* PdBe4Zn [No. 51], H interstitial (H(i)): DFT-r2SCAN (remark: in a cell of 24 atoms) interstitial hydrogen binding energy -1.18 eV, effective volume of one added hydrogen atom 4.2 Å³
* Y6Ni16SnGe6 [No. 225], H interstitial (H(i)): DFT-r2SCAN (remark: in a cell of 29 atoms) interstitial hydrogen binding energy 1.14 eV, effective volume of one added hydrogen atom -1.9 Å³
* layered lithium chromite, H interstitial (H(i)): r2SCAN+U interstitial hydrogen binding energy -2.19 eV, effective volume of one added hydrogen atom 4.8 Å³, change in the cell's net magnetic moment due to a single hydrogen interstitial 1 μB
* DyNi4Si [No. 65], H interstitial (H(i)): DFT-r2SCAN (remark: 4f moments left out) interstitial hydrogen binding energy 0.20 eV, effective volume of one added hydrogen atom 2.7 Å³, change in the cell's net magnetic moment due to a single hydrogen interstitial 0.00 μB
* NiPd5 [No. 65], H interstitial (H(i)): DFT-r2SCAN interstitial hydrogen binding energy 0.01 eV, effective volume of one added hydrogen atom 2.9 Å³, change in the cell's net magnetic moment due to a single hydrogen interstitial -0.61 μB, decrease in total magnetic moment on adding one H atom 0.61 μB
* ZrZn3 [Pm-3m], interstitial H: DFT-r2SCAN interstitial hydrogen binding energy 0.28 eV, effective volume of one added hydrogen atom 2.5 Å³, change in the cell's net magnetic moment due to a single hydrogen interstitial 0.00 μB